Compound & Symmetry & System & Method & Remark & Magnetization M [Bohr magnetons per atom] \\
\hline
Mn$_2$HfWO$_8$ & Cmmm & (010) slab, 3.5 Å thick film & HSEsol & not the ground state & 0.67 \\
VWGe$_4$ & P4/mmm & (110) slab, 9.3 Å thick film & HSE06 & - & 0.36 \\